formula  symmetry  system  method  remark  largest single-site spin moment (m_max) [μB]
M-type GdTaO4  C2/c  (110) surface, 14.4 Å film  HSE06 hybrid DFT  -  6.843
LiRuBi2O6  P21/c  -  vdW-DF-cx  not the ground state; doubtful: the moment doesn't fit the electron count, so bands are partly filled on this k-mesh  1.601
NdBi2O4I  P4/mmm, #123  -  HSE06 hybrid DFT  -  2.829
PbFe2HfO6  Pmn2_1, #31  -  MS-B86bl  not the ground state  4.115